DFT results

Compound	Symmetry	System	Method	net magnetization [μB/atom]
MnFe2Ni9	P-3m1	(0001) surface, 6.1 Å film	PBEsol	1.20
rhombohedral Al3 O6 Ti1	R3, rhombohedral	-	RPBE	0.10
FeNiB2	Amm2	-	RPBE	0.29
orthorhombic Fe1 Ni1 Pd1	Imm2, orthorhombic	(010) surface, thickness t = 5.3 Å	PBEsol	1.38
orthorhombic O4 Ti1 V1	Cmmm, orthorhombic	-	vdW-DF	0.17
IrCo2Al	Immm	-	PBEsol	0.85
pyrite CoS$_{2}$	-	(001) surface, thickness t = 5.4 Å	PBEsol	0.33
Ni	-	film with its surfaces parallel to the (0001) planes, thickness ≈ 8 Å, Pd substituted for the outermost Ni	r2SCAN	0.45